Simulation summary

SiO<sub>2</sub>-covered Si<sub>3</sub>N<sub>4</sub>, Si atom (bonded to 4 N at 1.70 to 1.75 Å; 2.8 Å from the defect's centre; 6.2 Å into the amorphous Si3N4 from the other interface) at interstitial Si (charge +2; 6.8 Å into the amorphous Si3N4 from the interface) in a stack by HSE06 ΔSCF (remark: atoms' shifts narrowly missed their lab check; one small model of the interface; includes a wider rearrangement of the stack; a bond of the stack has broken; the frozen core made Si's shifts 12% too large in test molecules; not converged with the cell's size) → core-level Si 2p binding-energy shift (relative to the mean line inside the amorphous Si3N4 without the defect) 0.31 eV
beta-Si<sub>3</sub>N<sub>4</sub> in #176, C<sub>N</sub>–Ge<sub>Si</sub>, lowest formation energy configuration for each q by HSE06 (remark: the supercell may bias an open shell's anisotropy; its two charges lie on unlike sites or axes; not checked against measurements) → transition level above the valence band top at a hydrostatic volume change of -1.5% (0/-1) 2.035 eV, transition level above the valence band top at a hydrostatic volume change of +1.5% (0/-1) 2.050 eV, transition level above the valence band top at -2% biaxial strain in the (001) plane (0/-1) 1.825 eV, transition level above the valence band top at +2% biaxial strain in the (001) plane (0/-1) 2.259 eV, transition level above the valence band top at -1% strain under uniaxial stress along [100] in the most favourable orientation (0/-1) 1.955 eV, transition level above the valence band top at +1% strain under uniaxial stress along [100] in the most favourable orientation (0/-1) 2.048 eV
bare NiAl(110), ordered monolayer of the carboxylic acid C11H5F17O2 (R-COOH → RCOO* + ½ H2, R = 1H,1H,2H,2H-perfluorodecyl), 2.47 molecules per nm², 2 per cell by optB88-vdW on rev-vdW-DF2 geometries (remark: not checked against measurements) → reaction energy per molecule (from the uncoated surface and the gas, negative if favourable) -2.67 eV
a-In–Ga–Zn–O with cation ratio In:Ga:Zn = 2:1:2, O atom (bonded to 2 Ga and 1 Zn at 1.80 to 2.00 Å), pristine, quenched model 6 by LAK on r²SCAN geometries (remark: such values missed their lab check; a learned potential made the glass) → quadrupole coupling C_Q of ¹⁷O 6.46 MHz
wurtzite GaN, Sc<sub>Ga</sub>–Zn<sub>Ga</sub>, charge 0, spin 1/2, about Cs symmetry, nucleus: Ga with 4 N at 1.93 to 1.96 Å, 1.95 Å from the atom with the most spin by HSE06 → quadrupole coupling eQVzz/h of ⁶⁹Ga 12.8 MHz, field-gradient asymmetry η 0.47, net spin on the atom (in its Voronoi cell) -0.007 electrons, net s spin on the atom (in its PAW sphere) -0.005 electrons, net p spin on the atom (in its PAW sphere) -0.008 electrons, net d spin on the atom (in its PAW sphere) 0.007 electrons
LaCl3(10-10), reaction La* + 3 Cl* + Htfac(g) → La vacancy + LaCl2(tfac)(g) + HCl(g) (tfac = trifluoroacetylacetonate) at a top La atom (originally bonded to 8 Cl), 1.96 nm² cell by RPBE//r²SCAN+rVV10 (remark: r2SCAN+rVV10 missed its lab check on which materials etch) → overall reaction energy per atom removed 1.82 eV
the reaction SiH2F2* → SiH2F* + F* on Si-terminated HfSi(210) (axes b < c < a) by optB88-vdW//rev-vdW-DF2 (remark: the same calculation in rev-vdW-DF2 missed its lab check; no saddle, as the path falls straight to the products) → energy of the proposed path's top above the adsorbed reactant 0.16 eV, energy of the proposed path's top relative to the gas-phase reactant -1.14 eV
BAs in #216, Ti solute atom at an B lattice site, coherent TB on (111),, rotational twin, charge state +1 by PBEsol on rescaled r²SCAN geometries (VASP) (remark: not checked against measurements; uncertain by about 0.005 eV from the potential step across the fault) → segregation energy (on the site nearest the fault plane, negative if bound, from the side of the polar fault on which the guest's energy is lower) 0.125 eV, segregation energy (on the lowest site near the fault, negative if bound, from the side of the polar fault on which the guest's energy is lower) -0.238 eV
monoclinic HfO<sub>2</sub> in #14, C<sub>O</sub>–Sn<sub>Hf</sub>, charge +1, spin 1/2, on the O site with 3 Hf at a mean 2.08 Å, about C1 symmetry, nucleus: O with 4 Hf at 2.11 to 2.25 Å, 2.7 Å from the atom with the most spin by HSE06 (remark: this charge is never the stable one) → net p spin on the atom (in its PAW sphere) 0.013 electrons
6-atom bismuth nucleus on the clean TaC(100) surface, lowest-energy structure lying parallel to the surface by r²SCAN+rVV10 → shortest Bi-Bi distance within the cluster 3.04 Å, shortest distance to a surface C atom 2.30 Å, net Bader charge on the cluster -0.25 e, net Hirshfeld spin moment on the cluster 0.0 μB, adhesion energy against the free cluster frozen in this shape (positive if bound) 9.41 eV
pristine aluminum (111) substrate, C atom (in C3H9Si; bonded to 3 H and Si; one of 3 alike) of the adsorbed product of the step SiHMe3 → SiMe3* + H*, adsorbed at an areal density of 0.91/nm² by RPBE ΔSCF on r²SCAN+rVV10 geometries (remark: its lab check passed, but had no case like this; the product may have lower forms) → core-level C 1s binding energy (from the Fermi level, calibrated to one measured line) 284.02 eV
rutile SnO<sub>2</sub>, Co<sub>Sn</sub> defect, charge -1, spin 2, about D2h symmetry, nucleus: Co with 6 O at 2.01 to 2.04 Å, part of the defect and with the most spin by r²SCAN on HSE06 geometries (remark: not checked against measurements) → quadrupole coupling eQVzz/h of ⁵⁹Co 192 MHz